According to transition-state theory on r2SCAN+rVV10, the reaction Hf(NMe2)4 → Hf(NMe2)3* + NMe2* (Hf(NMe2)4 = tetrakis(dimethylamido)hafnium) at a full inhibitor layer of butylphosphonic acid (bound by BuPO3H2 → PC4H10O3* + ½ H2; 5.4 per nm²), less one molecule per cell, on bare (110) face of tungsten (in-plane cell area 1.48 nm², pressure of the gas 10 Pa) (remark: not checked against measurements; from a constrained structure, not a true saddle; the inhibitors move aside, over an unknown barrier; the reference layer relaxed to a lower form; with estimated vibrations) has a log10(ν / s⁻¹) of the reaction out of the adsorbed state at 250 °C of 8.2 and a log10 of the forward rate constant from the adsorbed state (s⁻¹) at 250 °C of -69.7.